Calculated properties

DFT (r2SCAN) gives HfCo3Si2 (C2/m) a mean Bader atomic volume of hafnium of 13.0 Å³, a mean Bader atomic volume of cobalt of 12.6 Å³ and a mean Bader atomic volume of silicon of 12.4 Å³.

r2SCAN+rVV10 predicts that Cm2Sb (I4/mmm) has a total spin magnetic moment with spin-orbit coupling of 15.35 μB per formula unit.

hybrid DFT (HSE06) gives SrPd3Te (I4mm) a calculated energy gap of 0.0 eV.

r2SCAN+rVV10 shifted to the HSE06 gap predicts that MgTe (I4/m) has a threshold energy for direct absorption of 1 per micrometer of 3.45 eV, a calculated onset–gap separation (E_onset − E_gap) of 0.15 eV, a threshold energy for direct absorption of 10 per micrometer of 4.23 eV, a direct optical absorption coefficient α at λ = 589 nm of 0.00 per μm and a theoretical maximum power conversion efficiency of a 0.5 μm thick solar cell from direct absorption of 1.6 %.